DFT results

## K₂WO₄ in C2/m, pressure: 12 GPa
PBE results
remark: doubtful
CBM effective mass: 2.33 m0

## ordered W₀.₅Mo₀.₅Te₀.₅Se₁.₅ in P1, uniaxial strain ε = -1% along [001]
r2SCAN+rVV10 results
remark: doubtful
CBM effective mass: 0.55 m0